First-principles data

Crystal & Case & Theory & Remark & Thickness between its outer atomic planes [Å] & Height of the middle anion above the metals' mean [Å] & Out-of-plane 2D polarization (positive upward) [pC/m] & Electrostatic potential step (vacuum above minus below) [V] \\
\hline
α-In2Se3-type monolayer In2SeTe2 (Se-In-Te-In-Te, bottom to top) & relaxed from a polar start, fourfold metal below and sixfold above & DFT-PBEsol & not checked against measurements; rough, as the gap is nearly or fully closed; another form is lower than the polar one & 7.20 & 0.464 & -5.82 & -0.657 \\